Compound & Case & Method & Remark & Isotropic ²⁷Al HFCC [MHz] & b(²⁷Al) = (A∥ − A_iso)/2 [MHz] \\
\hline
wurtzite AlN & zinc–magnesium defect pair (ZnAl–MgAl), charge 0, spin 1, about Cs symmetry, nucleus: Al with 4 N at 1.88 to 1.89 Å, 1.88 Å from the atom with the most spin, mean of 2 alike & r2SCAN on HSE06 geometries & the isotropic part lacks core polarization & -12.2 & 0.55 \\
alpha-Al2O3 & vacancy–hafnium defect pair (VAl–HfAl), charge +2, spin 2, about C1 symmetry, nucleus: Al with 6 O at 1.82 to 1.95 Å, 1.95 Å from the atom with the most spin, mean of 2 alike & DD-PBE0 on HSE06 geometries & the ground state is unsure; the isotropic part lacks core polarization & -9.22 & -0.35 \\